First-principles data

| crystal | space group | system | functional | Bader charge of the Y atom in charge state +1 [e] |
|---|---|---|---|---|
| ordered Mg0.5Zn0.5Se | P-4m2 | yttrium atom occupying a magnesium lattice site, an ordered alloy | r²SCAN+rVV10 | 1.95 |